{"compound": "CsNaMg2As2", "space_group": "No. 99", "method": "PET-OMat-S (machine-learned potential)", "c44 [GPa]": 4.98, "Poisson's ratio νH in the Hill approximation": 0.268, "aggregate compressional wave velocity VP [km s⁻¹]": 3.221, "polycrystalline transverse sound velocity [km s⁻¹]": 1.814, "Debye temperature from elastic constants [K]": 193.8}
{"compound": "Cd3Zn4O7", "space_group": "No. 160", "method": "SevenNet-l3i5 (machine-learned potential)", "c44 [GPa]": 18.66, "Poisson's ratio νH in the Hill approximation": 0.395, "aggregate compressional wave velocity VP [km s⁻¹]": 4.998, "polycrystalline transverse sound velocity [km s⁻¹]": 2.080, "Debye temperature from elastic constants [K]": 288.8}
{"compound": "LiMg2NTe", "space_group": "No. 123", "method": "PET-OMAD-S (machine-learned potential)", "c44 [GPa]": 55.49, "Poisson's ratio νH in the Hill approximation": 0.199, "aggregate compressional wave velocity VP [km s⁻¹]": 5.826, "polycrystalline transverse sound velocity [km s⁻¹]": 3.571, "Debye temperature from elastic constants [K]": 468.3}
{"compound": "ScW2B6", "space_group": "P6/mmm", "method": "PBEsol", "c44 [GPa]": 218.9, "Poisson's ratio νH in the Hill approximation": 0.232, "aggregate compressional wave velocity VP [km s⁻¹]": 7.472, "polycrystalline transverse sound velocity [km s⁻¹]": 4.415, "Debye temperature from elastic constants [K]": 705.2}